Computed values

Calculations on a surface Ir atom (bonded to H and 9 Ir; level with the adsorbate-free surface's top heavy atom; one of 3 alike) beside the adsorbed product of the step SiHMe3 → SiMe3* + H* on clean Ir(111) (adsorbate coverage of 0.98 per nm²) with RPBE ΔSCF on r²SCAN+rVV10 geometries (remark: its lab check passed, but had no case like this; the product may have lower forms) yield an Ir 4f7/2 core-level binding energy relative to E_F (calibrated against one experimental peak) of 60.33 eV and an Ir 4f7/2 BE shift from the substrate signal of -0.48 eV.